- Na2MnCl4 [Pbam], neutral Na vacancy, 28-atom cell: PBEsol net spin moment of the cell 19 μB, largest spin moment on one atom 4.168 μB
- Ge5Si7 [#156], neutral vacant Ge site (VGe) (site 1 of 5), 36-atom cell: WC (remark: doubtful: the moment doesn't fit the electron count, so bands are partly filled on this k-mesh) net spin moment of the cell 0.684 μB, largest spin moment on one atom 0.228 μB
- ZnGaAlO4 [#74], Ag on the Zn site (AgZn), 1 in 4: PBE+D3(BJ) net spin moment of the cell 1 μB, largest spin moment on one atom 0.399 μB
- ilmenite-type MnSnO3, neutral vacant Sn site (VSn), 40-atom cell: AM05 net spin moment of the cell 1.929 μB, largest spin moment on one atom 4.445 μB
- Ge3Si3N8 [C2], neutral N vacancy (site 2 of 4), 28-atom cell: PBE+D3(BJ) net spin moment of the cell 0.963 μB, largest spin moment on one atom 0.149 μB
- ordered W0.25Mo0.75S2 [#187], Re on the Mo site (ReMo) (site 2 of 2), 1 in 12: PBE+D3(BJ) (remark: doubtful) net spin moment of the cell 0.500 μB, largest spin moment on one atom 0.159 μB
- Al3PAs2 [C222], neutral As vacancy (site 2 of 3), 24-atom cell: PBE (remark: doubtful) net spin moment of the cell 0.259 μB, largest spin moment on one atom 0.018 μB
- reidite (ZrSiO4), N on the O site (NO), 3.12% N: PBEsol net spin moment of the cell 1 μB, largest spin moment on one atom 0.478 μB
- YSc2N3 [P-3m1], C substituting for N (site 3 of 3), 16.7% C: PBEsol (remark: doubtful) net spin moment of the cell 0.102 μB, largest spin moment on one atom 0.078 μB
- GeHfO4 [F-43m], In substituting for Hf, 1 in 4: r2SCAN+D3(BJ) net spin moment of the cell 1 μB, largest spin moment on one atom 0.186 μB
- GeSi2O6 [#5], neutral vacant Si site (VSi), 36-atom cell: PBEsol (remark: doubtful) net spin moment of the cell 4 μB
- ordered In0.75Ga0.25N [#156], neutral vacant N site (VN) (site 4 of 4), 32-atom cell: PBEsol (remark: doubtful) net spin moment of the cell 0.211 μB, largest spin moment on one atom 0.014 μB